DFT results

r²SCAN gives BaZrN2 (P4/nmm) a shear modulus of 42 GPa and a Young's modulus of 113 GPa.